At the r²SCAN level, CdO6PtSr3 (#167) shows an electric field gradient Vzz at O of 10.5 ×10²¹ V/m², an asymmetry parameter η of the O EFG tensor of 0.47, a size of the O NMR quadrupolar coupling CQ of 6.51 MHz and a highest zero-field quadrupole resonance frequency of the O nuclei of 1.88 MHz.

According to r²SCAN+U, Cl2Cu2O6PbTe2 (#4) has an electric field gradient Vzz at Pb of -14.9 ×10²¹ V/m² and an asymmetry parameter η of the Pb EFG tensor of 0.50.

According to r²SCAN, KNaO3Ti (#15) has an electric field gradient Vzz at K of 2.41 ×10²¹ V/m², an asymmetry parameter η of the K EFG tensor of 0.33, a size of the K NMR quadrupolar coupling CQ of 3.52 MHz, a highest zero-field quadrupole resonance frequency of the K nuclei of 1.79 MHz, an electric field gradient Vzz at Na of -0.61 ×10²¹ V/m² and an asymmetry parameter η of the Na EFG tensor of 0.83.

According to r²SCAN, AgP2HS6 (C2/c) has an electric field gradient Vzz at Ag of -2.43 ×10²¹ V/m², an asymmetry parameter η of the Ag EFG tensor of 0.47, an electric field gradient Vzz at P of -4.12 ×10²¹ V/m², an asymmetry parameter η of the P EFG tensor of 0.44, an electric field gradient Vzz at H of -0.25 ×10²¹ V/m² and an asymmetry parameter η of the H EFG tensor of 0.60.

According to r²SCAN, MgNiRh (Imma) has an electric field gradient Vzz at Mg of 0.56 ×10²¹ V/m², an asymmetry parameter η of the Mg EFG tensor of 0.99, a size of the Mg NMR quadrupolar coupling CQ of 2.68 MHz, a highest zero-field quadrupole resonance frequency of the Mg nuclei of 0.709 MHz, an electric field gradient Vzz at Ni of -0.94 ×10²¹ V/m² and an asymmetry parameter η of the Ni EFG tensor of 0.32.

According to r²SCAN, L12 ScIr3 (Pm-3m) has an electric field gradient Vzz at Sc of 0.00 ×10²¹ V/m².

According to r²SCAN, CHf3Pd (#63) has an electric field gradient Vzz at Pd of 11.2 ×10²¹ V/m², an asymmetry parameter η of the Pd EFG tensor of 0.46, a size of the Pd NMR quadrupolar coupling CQ of 178 MHz, a highest zero-field quadrupole resonance frequency of the Pd nuclei of 51.4 MHz, an electric field gradient Vzz at C of 0.40 ×10²¹ V/m² and an asymmetry parameter η of the C EFG tensor of 0.47.

At the r²SCAN level, AlCdIO6 (#163) shows an electric field gradient Vzz at Cd of -2.79 ×10²¹ V/m², an asymmetry parameter η of the Cd EFG tensor of 0.00, an electric field gradient Vzz at Al of 0.62 ×10²¹ V/m², an asymmetry parameter η of the Al EFG tensor of 0.00, a size of the Al NMR quadrupolar coupling CQ of 2.20 MHz and a highest zero-field quadrupole resonance frequency of the Al nuclei of 0.659 MHz.